Formula & System & Functional & Remark & Result \\
\hline
H_i in low-density a-InGaZnO4 (ρ = 4.75 g/cm³) & mean over sites & HISS + transition-state theory with r²SCAN prefactors & a learned potential made the glass; not checked against measurements; leaves out hops that are too fast for the theory, which lowers the mean & order of magnitude (log10) of the per-second rate at which the proton moves to another O by its lowest-barrier hop at 250 °C, charge state +1 5.4; order of magnitude (log10) of the per-second rate at which the proton moves to another O by its lowest-barrier hop at 400 °C, charge state +1 7.1 \\
Ge–Se bond scission in GeH2(OH)-SeGeH3, a molecular model of GeSe, via acidic hydrolysis with H3O⁺ in water & 3 further explicit waters, etchant at 1 mol/L, associative path & PBE0-D3(BJ)/SMD//B3LYP-D4 & this method missed its lab check; probably too high, as the hydronium must stay beside the bond & Gibbs free energy of activation ΔG‡ at 25 °C for the greatest climb from the reactants or any previously reached minimum 101.2 kJ mol⁻¹; base-10 logarithm of the per-bond Eyring rate in s⁻¹ at 25 °C and an etchant concentration of 1 mol L⁻¹ -4.9 \\
amorphous InGaZnO_x (In/Ga/Zn molar ratio 1/3/6) & Zn atom (bonded to 4 O; 2.63 Å from the defect) at interstitial H (charge -1; as H on metal; nearest metals Zn at 1.6 Å, In at 2.2 Å, Zn at 2.6 Å, Ga at 2.7 Å and Ga at 3.1 Å) & DFT (r2SCAN) & such values missed their lab check; a learned potential made the glass; usually not the lowest form at this charge; includes a lasting rearrangement of the glass & C_Q (e²qQ/h) of ⁶⁷Zn -23.8 MHz; asymmetry parameter η of the electric field gradient tensor 0.50 \\
cluster of 4 Mn atoms on the bare InP(110) surface & lowest form found, unreacted with the surface & r²SCAN+rVV10 & this method missed its lab check; an atom lies within the surface; the intact adatom is only metastable; rests on an intact structure that is metastable against reacting with the surface; its magnetic state differs between methods & binding energy per atom relative to isolated adatoms (positive = bound) 0.45 eV; binding energy of one atom to the rest of the adsorbed cluster, relative to an isolated adatom (positive if bound) 0.92 eV \\